Calculated properties

formula; space group; case; functional; remark; E_surf [J/m²]
ZrSiO₄; F4̄3m; (110) facet, 11.7 Å thick; PBE+D2; doubtful: it includes the strain energy of another functional's geometry; 1.43
BCT-ZnO; -; (100) facet, 8.4 Å thick; PET-OMAD-S (machine-learned potential); -; 0.65